Computed values

trigonal Nb2SSe2Te (P3m1) was studied in r²SCAN+D3(BJ), where its average volume per atom equals 22.6 Å³/atom.

Within PBE, orthorhombic CoDyRbTe3 (Cmcm) is found to have a ΔH_f of -1.06 eV atom⁻¹.

orthorhombic CaO6PbSn2 (Amm2) was studied in MACE-MPA-0 (machine-learned potential), where its average volume per atom equals 13.6 Å³/atom.

Within r2SCAN, Ti4Ir7Co (C2/m) is found to have an average volume per atom of 15.3 Å³/atom.

cubic Li3Te3Tl (Pm-3m) was studied in PBEsol (remark: doubtful: it includes the strain energy of another functional's geometry), where its ΔH_f equals -0.48 eV atom⁻¹.

Within WC, trigonal Al2InSb3 (P3m1) (uniaxial [0001] strain of +1%) is found to have a computed band gap of 0.54 eV.

hexagonal Cl3FeRb (P63/mmc) (under biaxial strain of -1% in the (0001) plane) was studied in HSEsol, where its computed band gap equals 2.87 eV.

Within PBEsol, orthorhombic HfO4Si (Pmn21) (fixed GeSiO4 cell) is found to have an average nearest-neighbor distance ⟨d_NN⟩ of 1.796 Å and an average Hf-site bond length (6 nearest neighbors) of 1.966 Å.

Within r2SCAN, trigonal N2RuTa (P3m1) (pressure: 10 GPa) is found to have an average volume per atom of 10.3 Å³/atom.

Within LDA, high-temperature hexagonal Cl3CsCu is found to have a mean density of states in a window of roughly ±0.2 eV centred on E_F of 0.889 states/eV per atom, a degree of spin polarisation around E_F of -86.49 % and a largest on-site spin moment of 0.517 Bohr magnetons. When Cl3CsCu (phase not stated) is measured, the ordered moment is 0.58 μB (for Cu, 4.2 K, neutron diffraction).

monoclinic GeO8Zr3 (C2/m) (fixed Sn3GeO8 cell) was studied in PBE+rVV10L, where its directional harmonic mean hole mass ⟨1/m_h*⟩⁻¹ equals 2.110 m₀.

CdMg3S2Te2 (Cmm2) was studied in PBE, where its computed band gap equals 1.38 eV.

monoclinic MoO4Zr (P21) (uniaxial [001] strain of +4.5%) was studied in PET-OMAD-S (machine-learned potential), where its average volume per atom equals 11.0 Å³/atom.

Within HSE06@PBE, monoclinic AlInN2 (Cm) is found to have a computed minimum direct band gap of 2.295 eV. Measurements on Al0.5In0.5N (alloy, wurtzite, P63mc) find an optical gap of 2.56 eV (film, sputtered on sapphire, degenerate n-type 10^20-10^21 cm-3, Burstein-Moss shifted).

Within LDA, Al3Ga2As3Sb2 (R3m) is found to have a ΔH_f of -0.29 eV atom⁻¹.

Within MACE-MPA-0 (machine-learned potential), monoclinic GeNi4Si3 (Pm) (under biaxial strain of -0.8% in the (001) plane) is found to have an elastic strain energy of 1.193 meV atom⁻¹ and a direction-averaged in-plane stress σ_ip (positive for tension) of -1.938 GPa.